DFT results

[PBEsol on rescaled r2SCAN geometries] Rh (Fm-3m), (111) cleavage with Ni replacing Rh atoms at the fracture plane, Ni areal density 4.0 nm⁻², i.e. 1 per 4 in-plane primitive cells, uncharged cell, interlayer spacing 2.19 Å at the cut (remark: the same calculation in r2SCAN missed its lab check; may be of another magnetic state): change in relaxed ideal work of fracture per Ni atom (energy at the new surface minus that in the bulk, negative if embrittling) = -0.12 eV, relative change in relaxed work of separation with respect to the pure crystal = -1.6 %